{"formula": "PdAlCr4S8", "sg": "I-4m2", "xc": "r²SCAN", "bandgap pressure coefficient α_P [meV/GPa]": -0.9, "calculated band gap volume deformation potential [eV]": 0.08, "calculated rate of change of the minimum vertical gap with the natural logarithm of volume [eV]": 0.08, "normalized volume derivative of the magnetic moment, (V/M)(dM/dV)": 0.55, "bulk modulus (K) [GPa]": 95.9}
{"formula": "NiY₆Se₃S₂", "sg": "C2/m, monoclinic", "xc": "r²SCAN", "d_NN(Y–Ni) [Å]": 2.67, "d_NN(Y–S) [Å]": 2.81, "d_NN(Y–Se) [Å]": 2.89}
{"formula": "RbKAl2Br8", "sg": "R-3", "xc": "r2SCAN+rVV10", "mean energy of the filled bromine 4p states measured from the valence band edge [eV]": -1.16}
{"formula": "ScPtSi3", "sg": "P2/m", "xc": "r²SCAN", "unscreened Drude plasma energy [eV]": 3.81, "minimum unscreened plasma energy over polarizations [eV]": 2.24, "lowest-energy plasmon [eV]": 18.60, "solar-weighted absorptance of an optically thick sample [%]": 46, "daylight transmittance of a 10 nm film [%]": 25, "width of the photon-energy range with hyperbolic dispersion [eV]": 0.00}
{"formula": "Nb-Rh-Ir compound Nb₁₄RhIr", "sg": "Cmmm, orthorhombic", "xc": "r²SCAN", "d_NN(Nb–Ir) [Å]": 2.76, "d_NN(Nb–Rh) [Å]": 2.76, "minimum Nb–Nb interatomic distance [Å]": 2.77}
{"formula": "iron(III) fluoride", "sg": "P6/mmm, hexagonal", "xc": "r2SCAN+U", "calculated bandgap energy [eV]": 3.76}
{"formula": "lanthanum yttrium silicide LaY₂Si₄", "sg": "Immm, orthorhombic", "xc": "r²SCAN", "incompressibility [GPa]": 92}
{"formula": "Pd-Au-Zn-Al compound PdAuZnAl", "sg": "P4mm, tetragonal", "xc": "r²SCAN", "reflectance at 450 nm [%]": 49, "reflectance at 550 nm [%]": 51, "reflectance at 633 nm [%]": 79, "reflectance at 650 nm [%]": 81}